We ran r2SCAN+rVV10 on I4/mmm TiAl3(112) on P63/mmc Ru(10-11) and found that its interfacial work of separation is 5.28 J m-2, its d_min (film–substrate) is 2.47 Å and its work function difference (film minus the substrate) is -0.778 eV. We ran r2SCAN+rVV10 with HSE06 band edges on magnesium metagermanate (110) with a BaMg₂P₂ (0001) overlayer and found that its valence band offset of the film with respect to the substrate is 3.53 eV and its conduction band offset of the film with respect to the substrate is 0.704 eV. We ran r2SCAN+rVV10 with HSE06 band edges on tin dioxide (100) with a tricalcium tungstate (010) overlayer, fit 2 and found that its valence band offset of the film with respect to the substrate is -0.445 eV and its conduction band offset of the film with respect to the substrate is 1.32 eV. We ran r2SCAN+rVV10 with HSE06 band edges on AgMg(110) on ThO2(111) (fluorite structure) and found that its Schottky barrier height for electrons is 1.98 eV.